| formula | case | method | remark | Cl 2p3/2 core-electron binding energy (CEBE) from the adsorbate-free substrate's vacuum level on a scale anchored to one measured line [eV] |
|---|---|---|---|---|
| bare Ge(100) in the p(2×2) buckled-dimer reconstruction | Cl atom (in BCl2; bonded to B; one of 2 alike) of reacted BCl3 (split into BCl2 (on Ge) and Cl (on Ge)), coverage 0.78 per nm² | r²SCAN ΔSCF on r²SCAN+rVV10 geometries | its lab check passed, but had no case like this; other products may be lower; less sure, as electrons probably drifted into a level that the hole pulls down | 204.76 |